Calculated properties

According to r²SCAN, V3CP in Cmcm has an electrons per atom (filled shells, V 3d) of 4.0, a band centre from the Fermi level (filled shells, V 3d) of -2.71 eV, an electrons per atom (filled shells, C 2p) of 3.3, a band centre from the Fermi level (filled shells, C 2p) of -4.61 eV, an electrons per atom (filled shells, P 3p) of 3.7 and a band centre from the Fermi level (filled shells, P 3p) of -5.22 eV.
At the r²SCAN level, Ca13Nb3Si8O36 in P1 shows an electrons per atom (filled shells, Nb 4d) of 2.6, a band centre from the valence band top (filled shells, Nb 4d) of -6.05 eV, an electrons per atom (filled shells, Si 3p) of 0.9, a band centre from the valence band top (filled shells, Si 3p) of -6.59 eV, an electrons per atom (filled shells, O 2p) of 5.2 and a band centre from the valence band top (filled shells, O 2p) of -4.95 eV.
At the r²SCAN level, PdEuGe3 in I4mm shows an electrons per atom (filled shells, Eu 5d) of 1.7, a band centre from the Fermi level (filled shells, Eu 5d) of -3.77 eV, an electrons per atom (filled shells, Eu 4f) of 6.8, a band centre from the Fermi level (filled shells, Eu 4f) of -0.47 eV, an electrons per atom (filled shells, Pd 4d) of 9.2 and a band centre from the Fermi level (filled shells, Pd 4d) of -4.06 eV.
According to r²SCAN, GaY4N3 in P63/mmc has an electrons per atom (filled shells, Y 4d) of 1.6, a band centre from the Fermi level (filled shells, Y 4d) of -2.93 eV, an electrons per atom (filled shells, Ga 4s) of 1.3, a band centre from the Fermi level (filled shells, Ga 4s) of -5.49 eV, an electrons per atom (filled shells, Ga 4p) of 2.2 and a band centre from the Fermi level (filled shells, Ga 4p) of -1.29 eV.
According to r²SCAN, Ru2WV3 in P4/mmm has an electrons per atom (filled shells, V 3d) of 3.8, a band centre from the Fermi level (filled shells, V 3d) of -2.57 eV, an electrons per atom (filled shells, W 5d) of 5.1, a band centre from the Fermi level (filled shells, W 5d) of -2.78 eV, an electrons per atom (filled shells, Ru 4d) of 7.3 and a band centre from the Fermi level (filled shells, Ru 4d) of -3.47 eV.
According to r2SCAN+U, PuIn3Cs4Br12 in Im-3m has an electrons per atom (filled shells, Cs 5p) of 6.0, a band centre from the Fermi level (filled shells, Cs 5p) of -9.38 eV, an electrons per atom (filled shells, In 5s) of 1.5, a band centre from the Fermi level (filled shells, In 5s) of -4.15 eV, an electrons per atom (filled shells, In 5p) of 1.2 and an electrons per atom (filled shells, Pu 6d) of 2.0.
At the r²SCAN level, GaAg2BaS4 in I222 shows an electrons per atom (filled shells, Ga 4p) of 1.7, an electrons per atom (filled shells, S 3p) of 4.9 and a band centre from the Fermi level (filled shells, S 3p) of -2.50 eV.
According to r²SCAN, Ca7V3N9 in P21/m has an electrons per atom (filled shells, V 3d) of 3.3, a band centre from the valence band top (filled shells, V 3d) of -3.77 eV, an electrons per atom (filled shells, N 2p) of 4.5 and a band centre from the valence band top (filled shells, N 2p) of -3.54 eV.
At the r²SCAN level, Ga4PtRh in P4/mmm shows an electrons per atom (filled shells, Ga 4p) of 1.9 and a band centre from the Fermi level (filled shells, Ga 4p) of -3.89 eV.
At the r²SCAN level, Ca8Si11 in Imm2 shows an electrons per atom (filled shells, Si 3p) of 3.4 and a band centre from the Fermi level (filled shells, Si 3p) of -3.18 eV.
At the r²SCAN level, EuZnAsF in P4/nmm shows an electrons per atom (filled shells, As 4s) of 1.6, a band centre from the valence band top (filled shells, As 4s) of -11.78 eV, an electrons per atom (filled shells, As 4p) of 4.3, a band centre from the valence band top (filled shells, As 4p) of -3.58 eV, an electrons per atom (filled shells, F 2p) of 5.5 and a band centre from the valence band top (filled shells, F 2p) of -7.33 eV.
According to r2SCAN+rVV10, C16H6F10N2 in P-1 has an electrons per atom (filled shells, C 2p) of 2.4, a band centre from the valence band top (filled shells, C 2p) of -5.86 eV, an electrons per atom (filled shells, H 1s) of 0.6, a band centre from the valence band top (filled shells, H 1s) of -4.84 eV, an electrons per atom (filled shells, N 2p) of 3.5 and a band centre from the valence band top (filled shells, N 2p) of -3.81 eV.
According to r2SCAN+rVV10, ZnBaAs2 in Cmcm has an electrons per atom (filled shells, As 4p) of 4.3 and a band centre from the Fermi level (filled shells, As 4p) of -2.92 eV.
According to r2SCAN+rVV10, C15H9BrClN2O3Re in P-1 has an electrons per atom (filled shells, N 2p) of 3.5, a band centre from the valence band top (filled shells, N 2p) of -5.38 eV, an electrons per atom (filled shells, H 1s) of 0.7, a band centre from the valence band top (filled shells, H 1s) of -6.24 eV, an electrons per atom (filled shells, Re 5d) of 5.7 and a band centre from the valence band top (filled shells, Re 5d) of -2.28 eV.
At the r²SCAN level, Sc3ZrSn2 in Cmmm shows an electrons per atom (filled shells, Sn 5p) of 3.3 and a band centre from the Fermi level (filled shells, Sn 5p) of -2.46 eV.
According to r²SCAN, MnMoWNb in F-43m has an electrons per atom (filled shells, Nb 4d) of 4.2, a band centre from the Fermi level (filled shells, Nb 4d) of -2.92 eV, an electrons per atom (filled shells, W 5d) of 4.8, a band centre from the Fermi level (filled shells, W 5d) of -3.04 eV, an electrons per atom (filled shells, Mo 4d) of 5.4 and a band centre from the Fermi level (filled shells, Mo 4d) of -2.85 eV.
According to r2SCAN+rVV10, C14H19BO4 in P21 has an electrons per atom (filled shells, C 2p) of 2.9, a band centre from the valence band top (filled shells, C 2p) of -3.79 eV, an electrons per atom (filled shells, H 1s) of 0.7, a band centre from the valence band top (filled shells, H 1s) of -4.39 eV, an electrons per atom (filled shells, B 2p) of 1.3 and a band centre from the valence band top (filled shells, B 2p) of -3.78 eV.
According to r²SCAN, CsTa2P5O18 in P-1 has an electrons per atom (filled shells, O 2p) of 5.0 and a band centre from the valence band top (filled shells, O 2p) of -3.30 eV.
According to r²SCAN, Ga2AuZr2 in P4/mbm has an electrons per atom (filled shells, Ga 4p) of 2.5 and a band centre from the Fermi level (filled shells, Ga 4p) of -3.25 eV.
At the r2SCAN+rVV10 level, Tc3Se4Cl in P-1 shows an electrons per atom (filled shells, Tc 4d) of 5.8, a band centre from the valence band top (filled shells, Tc 4d) of -3.17 eV, an electrons per atom (filled shells, Se 4p) of 4.2, a band centre from the valence band top (filled shells, Se 4p) of -3.27 eV, an electrons per atom (filled shells, Cl 3p) of 5.4 and a band centre from the valence band top (filled shells, Cl 3p) of -2.54 eV.
At the r²SCAN level, Pd5SbTe in P4/mmm shows an electrons per atom (filled shells, Pd 4d) of 9.4, a band centre from the Fermi level (filled shells, Pd 4d) of -3.04 eV, an electrons per atom (filled shells, Sb 5s) of 1.6, a band centre from the Fermi level (filled shells, Sb 5s) of -10.30 eV, an electrons per atom (filled shells, Sb 5p) of 3.2 and a band centre from the Fermi level (filled shells, Sb 5p) of -4.53 eV.
According to r²SCAN, Zn5Pt3La2 in Ibam has an electrons per atom (filled shells, La 5d) of 2.4, a band centre from the Fermi level (filled shells, La 5d) of -2.58 eV, an electrons per atom (filled shells, La 4f) of 0.2, a band centre from the Fermi level (filled shells, La 4f) of -2.02 eV, an electrons per atom (filled shells, Pt 5d) of 9.2 and a band centre from the Fermi level (filled shells, Pt 5d) of -3.35 eV.
According to r2SCAN+rVV10, C30H48O in P1 has an electrons per atom (filled shells, C 2p) of 3.0, a band centre from the valence band top (filled shells, C 2p) of -4.27 eV, an electrons per atom (filled shells, H 1s) of 0.7, a band centre from the valence band top (filled shells, H 1s) of -4.62 eV, an electrons per atom (filled shells, O 2p) of 4.6 and a band centre from the valence band top (filled shells, O 2p) of -3.45 eV.
According to r²SCAN, AlCrFe2 in P4mm has an electrons per atom (filled shells, Fe 3d) of 6.8, a band centre from the Fermi level (filled shells, Fe 3d) of -2.88 eV, an electrons per atom (filled shells, Cr 3d) of 5.2, a band centre from the Fermi level (filled shells, Cr 3d) of -2.28 eV, an electrons per atom (filled shells, Al 3p) of 2.6 and a band centre from the Fermi level (filled shells, Al 3p) of -3.81 eV.
At the r²SCAN level, Y2Ni6SiB in R-3m shows an electrons per atom (filled shells, B 2p) of 2.9 and a band centre from the Fermi level (filled shells, B 2p) of -4.51 eV.
At the r2SCAN+rVV10 level, Fr4As2S5 in Cm shows an electrons per atom (filled shells, As 4s) of 1.7, a band centre from the valence band top (filled shells, As 4s) of -10.47 eV, an electrons per atom (filled shells, As 4p) of 2.9, an electrons per atom (filled shells, S 3p) of 4.8 and a band centre from the valence band top (filled shells, S 3p) of -1.61 eV.
According to r2SCAN+rVV10, La2SnTe4 in C2/m has an electrons per atom (filled shells, Te 5s) of 1.7, a band centre from the valence band top (filled shells, Te 5s) of -10.45 eV, an electrons per atom (filled shells, Te 5p) of 4.5 and a band centre from the valence band top (filled shells, Te 5p) of -1.92 eV.
At the r2SCAN+rVV10 level, CuCaBaTe3 in Cmcm shows an electrons per atom (filled shells, Te 5p) of 5.1 and a band centre from the Fermi level (filled shells, Te 5p) of -1.86 eV.
According to r²SCAN, In5PtLa in P4/mmm has an electrons per atom (filled shells, In 5s) of 1.1, a band centre from the Fermi level (filled shells, In 5s) of -5.65 eV, an electrons per atom (filled shells, In 5p) of 1.9 and a band centre from the Fermi level (filled shells, In 5p) of -3.23 eV.
According to r²SCAN, GaAgNi2 in P4/mmm has an electrons per atom (filled shells, Ni 3d) of 8.9, a band centre from the Fermi level (filled shells, Ni 3d) of -1.44 eV, an electrons per atom (filled shells, Ag 4d) of 9.7, a band centre from the Fermi level (filled shells, Ag 4d) of -5.47 eV, an electrons per atom (filled shells, Ga 4s) of 1.4 and a band centre from the Fermi level (filled shells, Ga 4s) of -6.98 eV.
At the r²SCAN level, Li3FeN2 in Ibam shows an electrons per atom (filled shells, Fe 3d) of 6.2, a band centre from the valence band top (filled shells, Fe 3d) of -3.37 eV, an electrons per atom (filled shells, N 2p) of 4.6 and a band centre from the valence band top (filled shells, N 2p) of -2.93 eV.
According to r²SCAN, GaZn2Ag2 in P4/mbm has an electrons per atom (filled shells, Ga 4p) of 2.4 and a band centre from the Fermi level (filled shells, Ga 4p) of -3.46 eV.